Calculated properties

Task: estimate the PBEsol result for hexagonal niobium ruthenium aluminum nitride (Nb4RuAlN2) (P-6m2).
Answer: c33 374.1 GPa, c44 97.04 GPa, polycrystalline Poisson's ratio ν (Hill average) 0.293, longitudinal wave speed cL in a polycrystal 6.776 km/s, transverse wave speed cT in a polycrystalline solid 3.668 km/s and Debye temperature from elastic constants 508.8 K

Q: What does HSE06 give for hR24-tungsten triboride?
A: The c33 is 499.1 GPa, the c44 is 288.9 GPa, the polycrystalline Poisson's ratio ν (Hill average) is 0.169, the longitudinal wave speed cL in a polycrystal is 8.161 km/s, the transverse wave speed cT in a polycrystalline solid is 5.153 km/s and the Debye temperature from elastic constants is 809.5 K.

Task: estimate the PBEsol result for trigonal cobalt indium germanide (Co2InGe2) (P-3m1).
Answer: c33 355.5 GPa, c44 48.01 GPa, polycrystalline Poisson's ratio ν (Hill average) 0.345, longitudinal wave speed cL in a polycrystal 4.846 km/s, transverse wave speed cT in a polycrystalline solid 2.358 km/s and Debye temperature from elastic constants 320.5 K

Q: What does HSE06 give for tetragonal calcium iridium ruthenium silicide (CaIrRuSi2) (I-4m2)?
A: The c33 is 195.8 GPa, the c44 is 72.48 GPa, the polycrystalline Poisson's ratio ν (Hill average) is 0.233, the longitudinal wave speed cL in a polycrystal is 5.780 km/s, the transverse wave speed cT in a polycrystalline solid is 3.411 km/s and the Debye temperature from elastic constants is 440.6 K.

Task: estimate the PBEsol result for tetragonal Y3PdZn2 intermetallic (P4/mmm).
Answer: c33 109.0 GPa, c44 41.93 GPa, unscreened plasma energy averaged over polarisation directions 3.608 eV, ωp (basal plane) 3.992 eV, free-carrier plasma energy in the c direction 2.679 eV and direction-averaged ρλ 15.88 10⁻¹⁶ Ω m²

Q: What does PBEsol give for Ag2CuGeS4 (I-4)?
A: The c33 is 86.67 GPa, the c44 is 25.49 GPa, the polycrystalline Poisson's ratio ν (Hill average) is 0.386, the longitudinal wave speed cL in a polycrystal is 4.517 km/s, the transverse wave speed cT in a polycrystalline solid is 1.945 km/s and the Debye temperature from elastic constants is 240.5 K.

Task: estimate the HSE06+D3(BJ) result for rhombohedral ZnSe2C2O6F6 (R-3).
Answer: c33 19.98 GPa, c44 4.12 GPa, Γ-point frequency of the computational cell's topmost phonon branch 1231 cm⁻¹ and polycrystalline Poisson's ratio ν (Hill average) 0.237

Task: estimate the PBEsol result for rhombohedral Hf2Co3Al intermetallic (R-3m).
Answer: c33 317.6 GPa, c44 65.19 GPa, polycrystalline Poisson's ratio ν (Hill average) 0.292, longitudinal wave speed cL in a polycrystal 5.225 km/s, transverse wave speed cT in a polycrystalline solid 2.832 km/s and Debye temperature from elastic constants 393.4 K

Task: estimate the HSE06 result for hexagonal SrPt2Cd3 intermetallic (P6/mmm).
Answer: c33 161.7 GPa, c44 38.67 GPa, polycrystalline Poisson's ratio ν (Hill average) 0.329, longitudinal wave speed cL in a polycrystal 3.436 km/s, transverse wave speed cT in a polycrystalline solid 1.733 km/s and Debye temperature from elastic constants 205.6 K

Task: estimate the PBEsol result for tetragonal PtCu2Zn3 intermetallic (P4/mmm).
Answer: c33 154.5 GPa, c44 100.2 GPa, polycrystalline Poisson's ratio ν (Hill average) 0.356, longitudinal wave speed cL in a polycrystal 4.429 km/s, transverse wave speed cT in a polycrystalline solid 2.097 km/s and Debye temperature from elastic constants 299.5 K

Task: estimate the PBEsol result for PbGe2Si7 (R3m).
Answer: c33 148.5 GPa, c44 38.77 GPa, polycrystalline Poisson's ratio ν (Hill average) 0.266, longitudinal wave speed cL in a polycrystal 5.660 km/s, transverse wave speed cT in a polycrystalline solid 3.195 km/s and Debye temperature from elastic constants 377.0 K

Task: estimate the PBEsol result for tetragonal calcium scandium antimonide (CaScSb) (P4/nmm).
Answer: c33 100.7 GPa, c44 30.16 GPa, unscreened plasma energy averaged over polarisation directions 2.127 eV, ωp (basal plane) 2.169 eV, free-carrier plasma energy in the c direction 2.041 eV and direction-averaged ρλ 23.62 10⁻¹⁶ Ω m²

Q: What does HSE06+D3(BJ) give for trigonal TiPtSe3Te (P3m1)?
A: The c33 is 61.12 GPa, the c44 is 31.53 GPa and the polycrystalline Poisson's ratio ν (Hill average) is 0.243.

Q: What does PBEsol give for MgCdHg3S5 (R3m)?
A: The c33 is 90.29 GPa, the c44 is 14.15 GPa, the polycrystalline Poisson's ratio ν (Hill average) is 0.374, the longitudinal wave speed cL in a polycrystal is 3.669 km/s, the transverse wave speed cT in a polycrystalline solid is 1.647 km/s and the Debye temperature from elastic constants is 190.1 K.

Task: estimate the PBEsol result for tetragonal hafnium zirconium tantalum germanide (HfZrTa2Ge2) (I4mm).
Answer: c33 329.1 GPa, c44 80.43 GPa and polycrystalline Poisson's ratio ν (Hill average) 0.317

Task: estimate the PBEsol result for rhombohedral lutetium copper oxide (LuCuO2) (R-3m).
Answer: c33 320.9 GPa, c44 14.66 GPa and polycrystalline Poisson's ratio ν (Hill average) 0.371

Q: What does rVV10 give for trigonal Zr4S5Te3 (P3m1)?
A: The c33 is 39.72 GPa, the c44 is 6.99 GPa and the polycrystalline Poisson's ratio ν (Hill average) is 0.284.

Task: estimate the HSE06 result for hexagonal Ti2RhPtAl2 intermetallic (P-6m2).
Answer: c33 256.3 GPa, c44 10.09 GPa, polycrystalline Poisson's ratio ν (Hill average) 0.407, longitudinal wave speed cL in a polycrystal 5.135 km/s, transverse wave speed cT in a polycrystalline solid 2.035 km/s and Debye temperature from elastic constants 279.6 K

Q: What does PBEsol give for tetragonal LaRh2B2P (I4/mmm)?
A: The c33 is 214.1 GPa, the c44 is 3.25 GPa and the polycrystalline Poisson's ratio ν (Hill average) is 0.392.

Q: What does PBEsol give for TaPdSi (P-62m)?
A: The c33 is 306.9 GPa, the c44 is 131.6 GPa, the polycrystalline Poisson's ratio ν (Hill average) is 0.295, the longitudinal wave speed cL in a polycrystal is 5.543 km/s, the transverse wave speed cT in a polycrystalline solid is 2.988 km/s and the Debye temperature from elastic constants is 404.5 K.

Task: estimate the WC result for rhombohedral rubidium lanthanum chloride (Rb3LaCl6) (R-3).
Answer: c33 15.75 GPa, c44 4.51 GPa, polycrystalline Poisson's ratio ν (Hill average) 0.361, longitudinal wave speed cL in a polycrystal 2.790 km/s, transverse wave speed cT in a polycrystalline solid 1.299 km/s and Debye temperature from elastic constants 130.7 K

Task: estimate the PBEsol result for tetragonal Hf3Ru2Pt intermetallic (P4/mmm).
Answer: c33 243.8 GPa, c44 71.56 GPa, polycrystalline Poisson's ratio ν (Hill average) 0.360, longitudinal wave speed cL in a polycrystal 4.353 km/s, transverse wave speed cT in a polycrystalline solid 2.035 km/s and Debye temperature from elastic constants 265.4 K

Q: What does SG4 give for Ti2N2S (I4/mmm)?
A: The c33 is 217.2 GPa, the c44 is 17.33 GPa, the polycrystalline Poisson's ratio ν (Hill average) is 0.384, the longitudinal wave speed cL in a polycrystal is 7.824 km/s, the transverse wave speed cT in a polycrystalline solid is 3.393 km/s and the Debye temperature from elastic constants is 449.2 K.

Task: estimate the PBEsol result for trigonal BaLa3Al8 intermetallic (P3m1).
Answer: c33 87.47 GPa, c44 31.47 GPa, polycrystalline Poisson's ratio ν (Hill average) 0.269, longitudinal wave speed cL in a polycrystal 4.823 km/s, transverse wave speed cT in a polycrystalline solid 2.712 km/s and Debye temperature from elastic constants 318.2 K